DFT results

formula  space group  case  method  remark  result
Sr2Au4AgSn3  P-4m2  +1% biaxial strain in the (001) plane  PET-OMat-S (machine-learned potential)  -  volume per atom 25.5 Å³/atom
V3Re2Al  P4/mmm, #123  -  DFT-PBEsol  -  ΔEf -0.28 eV/atom
antifluorite Li2Se  Fm-3m  -  DFT (LDA)  -  Hill-averaged shear modulus GH 28.54 GPa; isotropic Young's modulus in the Voigt–Reuss–Hill (VRH) scheme 68.37 GPa; stiffness matrix element C11 74.87 GPa; stiffness matrix element C12 19.16 GPa; stiffness matrix element C44 29.00 GPa
C30H16N9  P-1, #2  -  HSE06+D3(BJ)  -  ΔEf 0.20 eV/atom
VMn2Si  P4/mmm, #123  (001) in-plane biaxial strain of +3%  DFT (LDA)  -  magnetic moment per atom 0.18 μ_B/atom
In2GaAl2As5  I-4m2  -  DFT (r2SCAN)  -  calculated Eg (direct) 1.017 eV
MnNiTe  R3m  -  hybrid DFT (HSE06)  -  largest local spin magnetic moment μ_spin 4.286 Bohr magnetons
Pb3SiO5  I4/mcm, #140  -  DFT (r2SCAN)  -  volume per atom 14.9 Å³/atom
CsNaTa2O6  Amm2, #38  -  DFT-PBEsol  doubtful  hole effective mass (harmonic mean over directions) 1.708 m0
CaBiSeS  R3m, #160  -  BEEF-vdW  -  volume per atom 27.5 Å³/atom
AgAuGeO2  C2/c, #15  -  DFT (r2SCAN)  doubtful  conduction-band effective mass 0.36 m0
Au3NbTe4  P-42m, #111  -  rSCAN  doubtful: it includes the strain energy of another functional's geometry  ΔEf -0.13 eV/atom